Computed values

According to DFT-r2SCAN, Y$_2$Ir$_5$InSi$_2$ (space group #127) has a minimum iridium–silicon bond distance d$_{min}$ of 2.41 Å, a minimum yttrium–silicon bond distance d$_{min}$ of 2.78 Å and a minimum iridium–indium bond distance d$_{min}$ of 2.84 Å.

According to r²SCAN+rVV10, NpBr$_4$F (space group #87) has a minimum neptunium–fluorine bond distance d$_{min}$ of 2.23 Å and a minimum neptunium–bromine bond distance d$_{min}$ of 2.63 Å.

According to DFT-r2SCAN, LaNiAl$_3$ (space group #62) has a minimum nickel–aluminum bond distance d$_{min}$ of 2.35 Å and a minimum lanthanum–aluminum bond distance d$_{min}$ of 3.13 Å.

At the r²SCAN+rVV10 level, C$_{15}$H$_{17}$CuN$_5$O (space group #4) shows a minimum carbon–hydrogen bond distance d$_{min}$ of 1.08 Å, a nearest-neighbour spacing d(N–N) of 1.16 Å, a minimum carbon–nitrogen bond distance d$_{min}$ of 1.29 Å, a minimum carbon–oxygen bond distance d$_{min}$ of 1.29 Å, a nearest-neighbour spacing d(C–C) of 1.36 Å and a minimum copper–oxygen bond distance d$_{min}$ of 1.92 Å.

According to DFT-r2SCAN, V$_2$MoPd (space group #129) has a minimum vanadium–palladium bond distance d$_{min}$ of 2.60 Å and a minimum vanadium–molybdenum bond distance d$_{min}$ of 2.62 Å.

According to DFT-r2SCAN, Ag$_6$V$_2$O$_5$(AsO$_4$)$_2$ (space group #15) has a minimum vanadium–oxygen bond distance d$_{min}$ of 1.65 Å, a minimum arsenic–oxygen bond distance d$_{min}$ of 1.69 Å and a minimum silver–oxygen bond distance d$_{min}$ of 2.21 Å.

According to DFT-r2SCAN, UNiP$_2$ (space group #139) has a minimum nickel–phosphorus bond distance d$_{min}$ of 2.29 Å, a nearest-neighbour spacing d(P–P) of 2.62 Å and a minimum uranium–phosphorus bond distance d$_{min}$ of 2.84 Å.

According to DFT-r2SCAN, YMoFe (space group #166) has a nearest-neighbour spacing d(Fe–Fe) of 2.55 Å, a nearest-neighbour spacing d(Mo–Mo) of 2.64 Å, a minimum molybdenum–iron bond distance d$_{min}$ of 2.79 Å and a minimum yttrium–iron bond distance d$_{min}$ of 3.09 Å.

According to DFT-r2SCAN, Ir3Ge4 (space group Pnma) has a minimum iridium–germanium bond distance d$_{min}$ of 2.40 Å.

According to DFT-r2SCAN, YPd5Al2 (space group I4/mmm) has a minimum palladium–aluminum bond distance d$_{min}$ of 2.55 Å and a minimum yttrium–palladium bond distance d$_{min}$ of 2.91 Å.

At the r²SCAN+rVV10 level, C$_{12}$H$_9$Cl$_3$N$_2$Sn (space group #2) shows a minimum hydrogen–carbon bond distance d$_{min}$ of 1.08 Å, a nearest-neighbour spacing d(N–N) of 1.26 Å, a nearest-neighbour spacing d(C–C) of 1.38 Å, a minimum tin–carbon bond distance d$_{min}$ of 2.11 Å and a minimum tin–chlorine bond distance d$_{min}$ of 2.35 Å.

At the r²SCAN+rVV10 level, Rb$_2$YBiSe$_4$ (space group #10) shows a minimum yttrium–selenium bond distance d$_{min}$ of 2.89 Å, a minimum bismuth–selenium bond distance d$_{min}$ of 2.95 Å and a minimum rubidium–selenium bond distance d$_{min}$ of 3.38 Å.